First-principles data

Calculations on diffusion of the pair of substitutional P and a vacancy on Ni sites along the coincidence interface of NiAl(110) with Si-terminated 3C-SiC(111) (near-coincidence 10:14 cell, rotated through 10.9°, SiC layer under 1.4% and -0.6% in-plane strain) with RPBE (remark: the same calculation in r2SCAN missed its lab check; an idealized interface) yield a segregation energy from the same defect in bulk NiAl (negative if bound) of -1.60 eV.